Calculations on wurtzite AlN co-doped with Zn (16.7% of cation sites) and Hf (16.7% of cation sites) ((0001) film at -2% biaxial strain, one quasi-random Al32Zn8Hf8N48 cell) with DFT (LDA) (remark: the same calculation in r2SCAN+rVV10 missed its lab check) yield an ε∞ perpendicular to c of 5.49 and a high-frequency relative permittivity ε∞ along c of 5.75.
With RPBE//rev-vdW-DF2, we obtain for CH3NC(CH3)(O)NCH3_ads on ruthenium (10-11) (remark: the same calculation in rev-vdW-DF2 missed its lab check) a formation energy relative to CH4(g), NH3(g), H2O(g) and H2(g) of 5.44 eV.
With scalar-relativistic r2SCAN, we obtain for an isolated neutral Zn–Os atom pair (lowest electronic state found, spin-unrestricted) a ⟨S²⟩ at 1.4 Å of 2.02, a ⟨S²⟩ at 1.5 Å of 2.02, a ⟨S²⟩ at 1.6 Å of 2.02, a ⟨S²⟩ at 1.8 Å of 6.05, a ⟨S²⟩ at 2 Å of 6.06 and a ⟨S²⟩ at 2.2 Å of 6.06.
With r2SCAN with semicore states, we obtain for an O atom (bonded to 4 In at 2.09 to 2.22 Å) in a-InGaZnO (In:Ga:Zn = 2:2:1) (defect-free, quenched sample 8) (remark: such values missed their lab check; a learned potential made the glass) a C_Q (e²qQ/h) of ¹⁷O of 1.31 MHz.
Calculations on F_{i} in fcc Ag (in the lowest form on its migration path) with DFT-r2SCAN (remark: the same calculation in PBEsol missed its lab check) yield a trace of the relaxation volume tensor of 17.7 Å^3.
With PBE0-D3(BJ)//ωB97X-D3(BJ), we obtain for gas-phase ligand exchange between Ta(CH3)3Cl2 and AlH3 to form TaH(CH3)2Cl2 and AlH2(CH3) (remark: not checked against measurements) a H(products) − H(reactants) at 298 K of -8.4 kJ mol⁻¹.
With RPBE, we obtain for fcc Cu Σ5 (310)[001] symmetric tilt grain boundary with O segregant (1.24 solute atoms per nm²) (remark: the same calculation in r2SCAN missed its lab check) an E_seg at the most stable site (reference: most stable site in bulk Cu, negative = bound) of -0.88 eV.
With PBE0-D3(BJ), we obtain for the gas-phase reaction WO2 → WO + O (remark: not checked against measurements; spin-orbit coupling is treated only roughly; a ground state's spin is unsure) a 298 K enthalpy of reaction of 651.3 kJ mol⁻¹ and a reaction entropy at 298 K and 1 bar of 123 J/(mol K).
With transition-state theory on HSE06-D3(BJ)//r2SCAN+rVV10, we obtain for the reaction [C2H5O]* + HfCl4 → Cl* + [C2H5O]HfCl3 at a full inhibitor layer of ethanol (bound by EtOH + OH* → C2H5O* + H2O; 5.4 per nm²), less one molecule per cell, on amorphous Al2O3 surface bearing 7.2 OH groups per nm² (1.11 nm² cell, gas at 10 Pa) (remark: not checked against measurements; from a constrained structure, not a true saddle; one patch of a glass that a learned potential made; the products lie above the transition state; the slab has a lower form; with estimated vibrations) a log10 of the net turnover frequency in s⁻¹ at 150 °C, neglecting competing reactions of -0.8, a log10 of the net turnover frequency in s⁻¹ at 250 °C, neglecting competing reactions of 2.0 and a log10 of the net turnover frequency in s⁻¹ at 350 °C, neglecting competing reactions of 2.7.
With PBE0-D3(BJ), we obtain for gaseous NiCl2(PH3) (remark: a ground state's spin is unsure) an electric dipole moment of 4.97 D, a HOMO energy, E_HOMO of -7.75 eV, a calculated HOMO–LUMO gap of 4.24 eV, a ZPE of 76.5 kJ mol⁻¹, a S°(298 K) of 384 J/(mol K) and a harmonic wavenumber of the strongest infrared band of 459 cm⁻¹.
Calculations on B_{Si} in fluorite-type CoSi2 (space group No. 225) with RPBE (remark: not checked against measurements) yield a trace of the relaxation volume tensor of -5.8 Å^3, a strain derivative of the formation energy under tensile biaxial strain in the (001) plane of 46 meV/% and a strain coefficient of the formation energy for uniaxial stress along [100], tension positive of 14 meV/%.
With PBEsol (partly with r2SCAN force constants) + T-matrix and Boltzmann transport, we obtain for Hf_{In} in ZB InAs (charge +1, no free-carrier scattering, 1e20 defects/cm³) (remark: the same calculation in r2SCAN missed its lab check on dopants that give free carriers; the defect's scattering is probably a little low; the host's gap nearly or wholly closes in this functional) a mean phonon-defect scattering rate at 0.5 THz (force-constant perturbation only) of 0.21 ns⁻¹, a mean phonon-defect scattering rate at 1 THz (force-constant perturbation only) of 9.9 ns⁻¹, a mean phonon-defect scattering rate at 1.5 THz (force-constant perturbation only) of 49 ns⁻¹ and a mean phonon-defect scattering rate at 2 THz (force-constant perturbation only) of 35 ns⁻¹.
Calculations on one Al atom on free-standing monolayer 1H-MoTe2 with one Te vacancy in the upper face with rev-vdW-DF2 on r2SCAN+rVV10 geometries (remark: not checked against measurements) yield a permeation barrier through the sheet from the upper side, relative to the adsorption site where the atom lands of 3.19 eV and an Ea for penetration of the sheet from below, from the landing site of 1.23 eV.
With PBEsol ΔSCF on r2SCAN+rVV10 geometries, we obtain for a C atom (in C3H8N; bonded to 3 H and N) of the adsorbed product of the step Si-H* + Hf(NEtMe)4 → Si-NEtMe* + HfH(NEtMe)3 on H–Si(100)(2×1) with one Si–H bond per dimer atom (coverage 0.85 per nm²) (remark: the product may have lower forms) a C 1s core-level binding energy (CLBE, from the surface's pre-adsorption vacuum level, aligned to one measured peak) of 290.16 eV.
Calculations on the gas-phase dissociative electron attachment e⁻ + GeH3Et → GeH2Et + H⁻ with B2GP-PLYP-D3(BJ)//ωB97X-D3(BJ) (remark: not checked against measurements) yield a thermochemical threshold Eth(0 K) of 3.02 eV.
With ωB97X-D3(BJ), we obtain for CH3OH oxidative addition at the rhodium center of Rh(acac)(CO) yielding RhH(CH3O)(acac)(CO) in the gas phase (acac: acetylacetonate) (remark: a species has a lower, rearranged form) an O···H separation in the product after cleavage of this bond of 2.63 angstrom, a BO_Mayer(O–H) of the broken bond in the product of 0.03, a d(Rh–O) of the new bond in the product of 1.94 angstrom, a Mayer's bond order for the new rhodium-oxygen bond in the reaction product of 0.81, a d(Rh–H) of the new bond in the product of 1.50 angstrom and a Mayer's bond order for the new rhodium-hydrogen bond in the reaction product of 0.97.
With optB88-vdW//rev-vdW-DF2, we obtain for the CH2CHCH2 adlayer on the Si-terminated NiSi2(111) surface (1.15 nm² cell) (remark: not checked against measurements; the surface itself rearranges) an average formation energy per adsorbate at a coverage of 2.6 nm⁻², relative to gas-phase CH4 and H2 of 2.30 eV, an average formation energy per adsorbate at a coverage of 3.5 nm⁻², relative to gas-phase CH4 and H2 of 2.34 eV, an average formation energy per adsorbate at a coverage of 4.3 nm⁻², relative to gas-phase CH4 and H2 of 2.42 eV and an average formation energy per adsorbate at a coverage of 5.2 nm⁻², relative to gas-phase CH4 and H2 of 2.49 eV.
With optB88-vdW//r2SCAN+rVV10, we obtain for dichlorobis(cyclopentadienyl)hafnium adsorbed on OH-terminated a-WO3 (4.1 OH/nm²) as a model for tungsten native oxide (1.46 nm² cell) (remark: not checked against measurements; one patch of a glass that a learned potential made) a non-dissociative adsorption energy (negative if bound) of -1.16 eV.
With r2SCAN+rVV10, we obtain for wurtzite ZnO co-doped with Li (25% of cation sites) and Sc (25% of cation sites) (stress-free, one quasi-random Zn24Li12Sc12O48 cell) (remark: not checked against measurements) an electromechanical coupling coefficient k_t² of 44.3 %.
Calculations on gaseous MoCp(OH)2⁺ (cation of: (cyclopentadienyl)dihydroxomolybdenum) with ωB97M-V//ωB97X-D3(BJ) (remark: a ground state's spin is unsure) yield a multiplicity of the most stable spin state of 1.
Calculations on cleavage of hydrogen from surface-bound W(OH)F4, with WOF4 and H both staying adsorbed, on tetragonal WSi2(112) terminated by silicon with harmonic transition-state theory on r2SCAN+rVV10//rev-vdW-DF2 (remark: the same calculation in rev-vdW-DF2 missed its lab check on barriers; a lower minimum than the products' lies just after the saddle) yield a log10 of the reverse reaction rate per site in s⁻¹ at unit coverages and 300 °C of 2.2.
Calculations on polar Pca2₁ HfO2 with cation-site fractions of 6.25% Al and 6.25% Nb ((001) film at -2% biaxial strain, one quasi-random Hf28Al2Nb2O64 cell) with HSE06 on r2SCAN+rVV10 geometries (remark: not checked against measurements) yield a calculated band-gap energy (counting any defect levels) of 4.71 eV.
Calculations on Mo_{i} in hexagonal GaN (net spin 2 μB at charge +2 and 1 μB at charge +1) with DD-r2SCAN (remark: from an extrapolated curve; such barriers missed their lab check, and real ones can be far lower) yield an Eb,n (classical, CC diagram, q = +2 before capture) of 0.05 eV.
With DFT-r2SCAN, we obtain for an O atom (bonded to 3 In and 1 Zn; 2.88 Å from the defect) at an O vacancy holding one H (charge +1; as H on metal; the missing O was bonded to 2 In and 2 Ga; nearest metals Ga at 1.8 Å, Ga at 2.1 Å, In at 2.5 Å, In at 2.5 Å and Zn at 3.2 Å) in a-InGaZnO (In:Ga:Zn = 4:2:3) (remark: such values missed their lab check; a learned potential made the glass) a C_Q (e²qQ/h) of ¹⁷O of -2.06 MHz and an electric-field-gradient (EFG) asymmetry η of 0.35.
With PBE0-D3(BJ)//ωB97X-D3(BJ), we obtain for the gas-phase dissociative ionization e⁻ + CHBr2 → CHBr⁺ + Br + 2 e⁻ (remark: not checked against measurements) a thermochemical threshold Eth(0 K) of 12.11 eV.
Calculations on the aqueous Si(OH)2F-OSi(OH)3 + H2F3⁻ reaction (Si–O cleavage, SiO2 cluster model) (3 further explicit waters, etchant at 1 mol/L, an alternative to the lowest path found, associative path) with r2SCAN-D4/SMD//B3LYP-D4 (remark: this method missed its lab check) yield a ΔG‡ at 25 °C (maximum rise in G from the reactants or any prior minimum) of 32.2 kJ mol⁻¹.
Calculations on a 3-atom Ir cluster on monolayer 1T-PtSe2 (lowest form found, unreacted with the surface) with r2SCAN+rVV10 (remark: this method missed its lab check; rests on an intact structure that is metastable against reacting with the surface) yield an energy gain per atom on clustering of isolated adatoms (positive if clustering is favorable) of 1.31 eV, an energy to remove one atom from the cluster as an isolated adatom of 2.41 eV, an excess energy per atom relative to the bulk metal of 3.39 eV and an Eb/n relative to isolated gas-phase atoms (positive = bound) of 4.19 eV.
Calculations on the reaction Hf-O + CH3OH → Hf-OCH3 + H-O of one molecule with one Hf-O bond in amorphous HfO2 (at one 2.2 Å bond picked as typical, with the attacked Hf bonded to 8 O, and the leaving O to 3 Hf at angles of 103° and 144° to the bond, with the molecule beside it, before it reacts) with r2SCAN+rVV10 (remark: a learned potential made the glass; other bonds change too) yield a distance of the departing oxygen atom from the attacked hafnium atom of 2.20 angstrom, a Hf···O separation of the attacked centre and the guest molecule's O of 3.66 angstrom, an interatomic distance between the reacting molecule's O and the migrating H of 1.06 angstrom and an interatomic distance between the departing O and the migrating H of 4.27 angstrom.
Calculations on polar orthorhombic (Pca21) HfO2 with La on 6.25% of the cation sites, Al on 6.25% of the cation sites and compensating vacancies on 3.12% of the O sites (stress-free, one quasi-random Hf28La2Al2O62 cell) with DFT (LDA) (remark: the polar phase is strongly distorted) yield a mean strain-clamped static permittivity, electronic plus ionic of 24.6, an ε11^S (static, a = long axis) of 19.6, a static dielectric tensor component ε22 at constant strain of 24.6 and an ε33^S (static, polar axis c) of 29.6.
Calculations on Re solute at the Σ11 (113)/[1-10] symmetrical tilt grain boundary of bcc Mo (substituting for Mo 1.1 Å from the boundary plane, one solute atom per 0.99 nm²) with DFT-r2SCAN (remark: this method missed its lab check) yield a segregation energy ΔE_seg from a bulk Mo substitutional site (negative if bound) of -0.25 eV.
Calculations on dissociative ionization of gaseous AcOH into OAc + H⁺ + 2 e⁻ by electron impact (parent molecule: acetic acid) with r2SCAN-D4//ωB97X-D3(BJ) yield a thermochemical threshold Eth(0 K) of 17.85 eV.
With PBE0-D3(BJ)//ωB97X-D3(BJ), we obtain for the gas-phase DEA channel GeCl3(NC4H8) + e⁻ → GeCl3 + NC4H8⁻ (ligand: pyrrolidino) (remark: not checked against measurements) a thermochemical threshold Eth(0 K) of 2.46 eV.